Relaxed structures from a DFT study of interstitial H near the interface of amorphous Al2O3 on ZnO(11-20)

They can include metastable forms and reference structures, such as a clean host or a free molecule. Learned potentials proposed many of the starting structures, and made any amorphous part.

A periodic cell (Al100HO278Zn128, net moment 1 μB), relaxed in HSE06:
507
Lattice="11.2082 10.4233 0 -11.2082 10.4233 0 0 0 24.4161" pbc="T T T"
Zn -3.678 13.132 0.246
Zn 7.533 13.131 0.247
O -7.263 7.169 0.498
O 3.946 7.17 0.497
O -1.545 1.75 0.575
Zn 3.838 5.165 0.603
O -3.654 10.047 0.578
O 7.554 10.048 0.578
Zn -1.659 10.211 0.578
Zn 9.548 10.214 0.578
O -1.536 12.168 0.577
Zn 3.838 15.587 0.6
O -3.653 4.606 0.716
O 1.864 4.64 0.738
O -3.652 15.033 0.712
O 1.864 15.061 0.739
Zn 1.855 2.632 0.774
O -1.736 7.293 0.817
Zn -3.58 7.929 0.8
Zn 1.996 7.928 0.764
Zn 7.628 7.931 0.8
O -9.208 9.822 0.813
O 2.002 9.825 0.813
O -7.43 12.514 0.828
O 3.781 12.515 0.824
Zn 1.858 13.053 0.774
O -1.737 17.717 0.819
Zn 1.995 18.348 0.764
Zn -1.897 5.256 0.905
Zn -7.463 10.504 0.911
Zn 3.747 10.505 0.908
Zn -1.896 15.681 0.913
Zn -6.381 7.819 2.25
Zn 4.828 7.82 2.249
O -4.492 12.513 2.199
O 6.714 12.512 2.2
Zn -0.865 2.535 2.251
O 4.726 4.659 2.281
Zn -4.57 5.21 2.26
O -4.525 7.214 2.345
O 6.683 7.214 2.344
O -6.341 9.81 2.328
O -0.828 9.786 2.334
O 4.867 9.81 2.327
O 10.379 9.787 2.333
Zn -10.176 10.417 2.35
Zn -4.484 10.559 2.29
Zn 6.723 10.559 2.29
Zn -0.863 12.957 2.253
O 4.725 15.083 2.279
Zn -4.569 15.633 2.259
O 1.038 1.986 2.38
O -0.806 4.537 2.356
O 1.121 7.194 2.42
Zn -0.734 7.828 2.415
Zn 1.032 10.417 2.35
O 1.04 12.409 2.381
Zn -6.335 13.113 2.384
Zn 4.873 13.113 2.383
O -0.806 14.959 2.36
O 1.121 17.617 2.422
Zn -0.734 18.253 2.416
Zn 1.032 5.239 2.459
Zn 1.032 15.662 2.458
O -1.733 1.976 3.927
O -3.625 4.607 3.925
O -7.298 7.22 3.902
O 3.91 7.219 3.9
O -3.6 9.805 3.895
O 7.609 9.805 3.894
O -7.305 12.405 3.945
O -1.733 12.399 3.928
O 3.902 12.405 3.943
Zn -3.597 13.055 3.86
Zn 7.611 13.055 3.858
O -3.625 15.03 3.926
Zn 2.023 2.585 3.98
O 2.018 4.568 3.999
Zn -1.75 5.18 3.988
Zn 3.871 5.24 3.952
O -1.72 7.165 3.988
Zn -3.589 7.817 3.962
Zn 2.042 7.848 4.017
Zn 7.62 7.817 3.96
O -9.184 9.82 3.983
O 2.024 9.82 3.983
Zn -7.306 10.417 3.955
Zn -1.731 10.419 3.957
Zn 3.901 10.417 3.954
Zn 9.477 10.419 3.957
Zn 2.022 13.009 3.981
O 2.017 14.992 4
Zn -1.749 15.604 3.991
Zn 3.87 15.663 3.951
O -1.719 17.589 3.989
Zn 2.042 18.271 4.018
Zn -0.781 2.575 5.548
Zn -4.499 10.412 5.543
Zn 6.709 10.411 5.542
O -4.496 12.395 5.519
O 6.71 12.395 5.516
O 1.094 1.964 5.603
O -0.781 4.557 5.586
O 4.813 4.582 5.559
Zn -4.521 5.202 5.554
Zn 1.085 5.188 5.625
O -4.508 7.183 5.59
O 1.101 7.171 5.617
O 6.702 7.183 5.588
Zn -6.373 7.806 5.553
Zn -0.775 7.791 5.596
Zn 4.837 7.806 5.55
O -6.369 9.784 5.56
O -0.786 9.775 5.576
O 4.839 9.784 5.558
O 10.424 9.775 5.575
Zn -10.125 10.407 5.601
Zn 1.082 10.408 5.6
O 1.092 12.388 5.604
Zn -6.366 13.021 5.566
Zn -0.783 12.999 5.551
Zn 4.842 13.021 5.564
O -0.783 14.98 5.59
O 4.812 15.005 5.556
Zn -4.52 15.625 5.557
Zn 1.083 15.612 5.625
O 1.102 17.594 5.62
Zn -0.774 18.215 5.597
Zn -3.554 12.985 7.148
Zn 7.655 12.984 7.142
O -1.683 1.932 7.188
Zn 2.044 2.571 7.22
O -3.571 4.543 7.151
O 2.031 4.552 7.23
Zn -1.698 5.157 7.227
Zn 3.897 5.182 7.198
O -1.698 7.142 7.213
O -7.296 7.163 7.181
O 3.912 7.163 7.177
Zn -3.564 7.781 7.211
Zn 2.04 7.783 7.238
Zn 7.646 7.78 7.209
O -9.175 9.763 7.204
O -3.565 9.759 7.156
O 2.032 9.764 7.203
O 7.646 9.758 7.153
Zn -7.305 10.393 7.178
Zn -1.696 10.374 7.227
Zn 3.902 10.393 7.175
Zn 9.514 10.373 7.227
O -7.291 12.377 7.181
O -1.684 12.357 7.192
O 3.914 12.377 7.178
Zn 2.041 12.995 7.222
O -3.573 14.967 7.158
O 2.029 14.976 7.231
Zn -1.7 15.581 7.232
Zn 3.894 15.605 7.195
O -1.695 17.565 7.215
Zn 2.039 18.206 7.242
Zn -0.738 2.522 8.809
O -0.757 4.504 8.836
O 4.834 4.546 8.819
Zn -4.499 5.158 8.765
O 6.727 7.14 8.849
Zn -6.354 7.775 8.801
Zn -0.746 7.753 8.818
Zn 4.857 7.775 8.796
O -0.76 9.732 8.85
O 10.452 9.73 8.848
O -6.354 9.751 8.776
O 4.854 9.751 8.772
Zn -10.104 10.377 8.831
Zn -4.478 10.359 8.797
Zn 1.1 10.381 8.827
Zn 6.731 10.355 8.795
O -4.46 12.343 8.788
O 6.748 12.34 8.78
Zn -0.742 12.948 8.816
Zn -6.324 12.987 8.786
Zn 4.883 12.984 8.781
O -0.763 14.93 8.844
O 4.836 14.967 8.811
Zn -4.501 15.583 8.774
Zn -0.741 18.174 8.822
O 1.145 1.938 8.863
Zn 1.109 5.137 8.873
O -4.485 7.138 8.853
O 1.125 7.124 8.867
O 1.142 12.364 8.866
Zn 1.105 15.559 8.874
O 1.13 17.547 8.874
O -3.55 4.489 10.331
O -3.561 14.921 10.35
O -1.627 1.832 10.439
O -7.253 7.122 10.43
O -1.663 7.071 10.418
O 3.95 7.126 10.419
O -9.162 9.715 10.406
O -3.523 9.684 10.37
O 2.04 9.72 10.402
O 7.689 9.685 10.368
Zn -7.307 10.378 10.38
Zn 3.898 10.375 10.375
O -1.632 12.262 10.447
O -7.223 12.365 10.41
O 3.984 12.362 10.403
Zn -3.493 12.94 10.388
Zn 7.719 12.93 10.376
Zn 3.91 15.563 10.441
O -1.652 17.497 10.426
Zn 2.114 2.546 10.48
O 2.035 4.539 10.502
Zn -1.674 5.076 10.492
Zn 3.909 5.145 10.452
Zn -3.526 7.717 10.467
Zn 7.689 7.717 10.464
Zn 2.081 7.754 10.46
Zn -1.648 10.265 10.549
Zn 9.566 10.258 10.549
Zn 2.112 12.967 10.486
O 2.037 14.961 10.498
Zn -1.682 15.502 10.503
Zn 2.085 18.172 10.47
O -6.286 9.732 11.936
O 4.917 9.732 11.933
Zn -0.585 2.368 12.012
Zn -4.409 5.08 12.012
O 6.794 12.254 12.046
Zn -0.586 12.795 12.023
Zn -4.426 15.511 12.037
O 1.3 1.788 12.136
O -0.688 4.344 12.078
O 4.872 4.529 12.116
Zn -0.766 7.619 12.077
Zn -6.335 7.738 12.07
Zn 4.864 7.737 12.065
Zn -10.012 10.234 12.146
Zn -4.399 10.23 12.072
Zn 1.185 10.249 12.139
Zn 6.809 10.22 12.073
O 1.3 12.22 12.145
O -4.421 12.263 12.058
Zn -6.329 12.933 12.086
Zn 4.885 12.916 12.077
O -0.693 14.771 12.086
O 4.893 14.939 12.094
Zn -0.751 18.033 12.091
Zn 1.15 5.101 12.231
O -4.478 7.065 12.242
O 6.731 7.082 12.223
O 1.19 7.171 12.221
O -0.701 9.603 12.209
Zn 1.15 15.512 12.232
O 1.218 17.579 12.244
O -0.69 20.02 12.206
O -3.199 4.12 13.13
O -3.205 14.549 13.144
O -1.992 6.5 13.203
O -3.147 9.257 13.194
O 8.073 9.256 13.195
O -8.547 9.407 13.214
O 2.647 9.429 13.213
O -1.995 16.926 13.205
O 2.456 4.169 13.413
O 3.694 6.797 13.364
O -7.486 12.024 13.379
O -1.91 11.954 13.428
O 3.727 12.029 13.382
O 9.305 11.952 13.421
Al -3.453 12.868 13.446
Al 7.76 12.864 13.432
O 2.464 14.592 13.398
O 3.753 17.2 13.409
Al -7.061 10.319 13.515
Al 4.146 10.322 13.512
Al -1.553 4.816 13.638
Al 3.975 5.057 13.637
Al -3.354 7.556 13.586
Al 7.848 7.556 13.579
Al 2.253 7.781 13.562
Al 4 15.444 13.604
Al 2.292 18.178 13.584
Al 2.169 2.388 13.728
Al -1.555 15.243 13.652
Al 2.176 12.819 13.754
Al -1.626 9.94 13.907
Al 9.596 9.937 13.902
O 0.221 5.547 14.337
O 0.579 2.863 14.365
O 0.568 13.291 14.366
O 0.21 15.964 14.351
H 5.686 5.702 14.541
O -5.689 9.981 14.481
O 5.527 9.986 14.469
O -0.11 0.265 14.608
O -0.123 10.685 14.615
Al -0.813 1.947 14.844
O -1.281 8.331 14.825
O -4.407 12.407 14.842
O 6.796 12.416 14.825
O -6.301 14.55 14.847
O -1.238 18.764 14.826
Al -0.82 12.371 14.851
O 4.915 14.632 14.856
O -1.683 3.706 15.069
Al -0.074 7.064 15.143
O 1.343 8.122 15.081
O -1.692 14.128 15.084
O 1.376 18.537 15.097
Al -0.047 17.487 15.156
Al 1.298 4.341 15.275
O -3.693 7.318 15.335
O 7.56 7.346 15.339
Al 1.279 14.762 15.299
Al -4.421 10.673 15.393
Al 6.793 10.683 15.385
O -2.659 10.37 15.525
O 8.559 10.373 15.525
O 2.801 5.548 15.659
Al -10.223 9.853 15.706
Al 0.979 9.856 15.708
O -8.792 10.791 15.728
O 2.414 10.788 15.731
O 2.743 15.966 15.701
O 2.509 2.991 15.813
O 2.509 13.407 15.782
Al -5.036 13.599 15.997
Al 6.15 13.635 15.951
Al 3.779 4.134 16.292
O -4.349 4.848 16.255
O -6.231 7.698 16.338
O 4.997 7.707 16.342
Al -2.238 7.808 16.27
Al 3.778 14.568 16.257
O -4.349 15.249 16.269
Al -2.203 18.261 16.271
Al -4.9 6.519 16.433
Al 6.334 6.525 16.378
O -1.07 1.834 16.604
O -0.913 6.659 16.634
O -1.083 12.246 16.611
O -0.898 17.091 16.642
Al -1.224 3.593 16.768
O 0.367 4.391 16.845
Al -1.242 14.002 16.786
Al -8.057 11.924 16.865
Al 3.158 11.927 16.858
O -6.553 13.09 16.947
O 4.646 13.103 16.931
O 0.354 14.795 16.871
Al 3.469 6.74 16.969
Al 3.44 17.158 16.979
O -4.87 10.49 17.079
O 6.344 10.49 17.07
Al -1.758 10.61 17.087
Al 9.459 10.629 17.085
O -0.124 9.734 17.206
O -0.122 20.161 17.204
O -3.928 13.159 17.388
O 7.264 13.165 17.354
O 4.53 5.35 17.482
O 4.537 15.785 17.473
Al -6.189 9.119 17.621
Al 5.032 9.122 17.618
O 1.744 6.8 17.701
O -2.506 8.783 17.686
O 8.72 8.788 17.7
O 1.727 17.229 17.723
O -7.276 10.485 17.848
O 3.943 10.489 17.843
Al -3.789 4.56 17.912
Al -3.789 15.013 17.933
Al 0.191 5.909 17.964
O -4.013 6.569 18.006
Al 0.18 16.329 17.981
O -4.014 16.99 17.988
O -2.019 4.425 18.133
O -2.019 14.859 18.149
Al -4.177 11.666 18.243
Al 7.027 11.679 18.226
O -7.349 7.897 18.4
O 3.87 7.896 18.397
O 2.157 12.025 18.443
O -9.056 12.025 18.451
O -2.525 11.147 18.627
O 8.681 11.167 18.616
O 2.778 4.148 18.897
Al -3.628 8.075 18.868
Al 7.582 8.069 18.86
Al -0.106 9.037 18.855
O 2.773 14.576 18.884
Al -0.123 19.456 18.855
Al 4.501 4.489 19.05
Al 4.498 14.909 19.034
Al 1.325 3.05 19.127
O -0.505 7.312 19.116
Al 2.35 7.648 19.125
O -5.074 9.088 19.14
O 6.142 9.089 19.135
Al 1.326 13.472 19.118
O -0.518 17.731 19.128
Al 2.342 18.079 19.137
Al -8.381 10.555 19.188
Al 2.838 10.557 19.181
O -4.952 14.593 19.244
O 6.254 14.587 19.23
O -9.59 9.248 19.295
O 1.633 9.244 19.287
O -0.339 2.388 19.374
O 0.381 4.747 19.381
O -0.34 12.812 19.367
O 0.385 15.173 19.402
Al -1.241 3.951 19.726
Al -1.239 14.372 19.738
O -4.916 11.888 19.924
O 6.294 11.891 19.913
Al -1.518 11.686 20.084
Al 9.684 11.691 20.084
O -0.813 9.952 20.194
O 10.381 9.953 20.195
O -2.564 2.782 20.301
O -2.56 13.199 20.305
Al -5.487 10.246 20.437
Al 5.729 10.248 20.43
O 2.177 6.644 20.474
O -3.052 7.726 20.488
O 8.146 7.715 20.486
Al -4.233 13.549 20.513
Al 6.971 13.552 20.506
O 2.179 17.071 20.483
Al -1.402 6.962 20.626
O -7.291 10.3 20.644
O 3.925 10.303 20.64
Al -1.412 17.38 20.639
Al 2.334 4.812 20.679
Al 2.325 15.236 20.67
O 4.193 4.736 20.791
O 4.19 15.159 20.778
O 1.757 3.056 20.895
O -1.731 5.235 20.886
O 1.764 13.472 20.886
O -1.735 15.652 20.897
O -4.33 4.372 21.794
O -0.176 7.63 21.757
O -4.569 9.643 21.823
O 6.642 9.645 21.82
O -4.327 14.79 21.804
O -0.179 18.05 21.763
O -1.071 1.181 21.966
Al -0.325 9.937 21.952
O -9.823 10.583 22.019
O 1.39 10.582 22.019
O -1.063 11.602 21.966
Al -0.331 20.363 21.951
Al 5.294 5.073 22.104
O -5.748 6.834 22.135
O 5.463 6.831 22.138
Al 1.607 7.109 22.125
Al -4.107 7.778 22.1
Al 7.101 7.777 22.098
Al 5.289 15.498 22.093
Al 1.603 17.527 22.131
Al 1.649 1.96 22.207
Al 1.653 12.383 22.203
Al -8.066 10.11 22.322
Al 3.149 10.111 22.317
O 1.839 5.294 22.366
O 1.833 15.71 22.363
Al -2.555 4.944 22.477
O -8.27 8.274 22.52
O 2.944 8.275 22.512
Al -2.553 15.363 22.49
O -7.902 11.991 22.708
O 3.31 11.992 22.704
O -2.734 6.782 22.771
O -2.73 17.208 22.769
O -2.409 3.317 23.103
O -2.409 13.732 23.107
Al -1.085 2.273 23.364
Al -6.628 7.921 23.39
Al 4.582 7.922 23.389
O -1.042 9.226 23.425
Al -1.081 12.692 23.366
O -1.042 19.651 23.427
O 0.68 2.728 23.504
Al -0.984 7.368 23.533
O 0.683 13.156 23.5
O -6.575 14.584 23.495
O 4.633 14.587 23.488
Al -0.984 17.793 23.536
O -0.891 5.336 23.579
O -6.69 9.806 23.559
O 4.52 9.807 23.557
Al -4.847 10.155 23.59
Al 6.363 10.157 23.587
O -5.083 11.989 23.624
O 6.128 11.991 23.621
O -0.896 15.753 23.584
Al -6.651 12.81 23.659
Al 4.56 12.812 23.655
Al 0.855 5.138 23.773
O -4.818 8.245 23.787
O 6.392 8.247 23.784
Al 0.852 15.549 23.771
O 0.88 7.016 23.899
O 0.878 17.431 23.902
